Calculated properties

1. Ca3 Fe4 O24 V6 (space group P1̄): HSE06 calculated bandgap 3.76 eV